Simulation summary

formula, case, theory, remark, result
clean Ru(0001), "Cl atom (in ClGe; bonded to Ge) of reacted GeCl4 (split into ClGe (on Ru) and 3 × Cl (on Ru)), 0.99 nm⁻² coverage", r2SCAN+rVV10, other products may be lower, bond length Cl-Ge 2.15 Å; height above the adsorbate-free surface's top heavy atom 4.0 Å
Cl-terminated Ge(100)-(2×1) (one Cl per dimer atom), surface Cl atom (bonded to Ge; level with the surface's top heavy atom; one of 8 alike), r2SCAN+rVV10, -, bond length Cl-Ge 2.15 Å